Calculated properties

DFT (PBEsol) gives tetragonal In₄CuNi (P4/mmm) a (ρλ)_c of 10.64 10⁻¹⁶ Ω m².
DFT (PBEsol) gives trigonal Zn₂BaSi₂ (P3̄m1) a (ρλ)_c of 14.91 10⁻¹⁶ Ω m².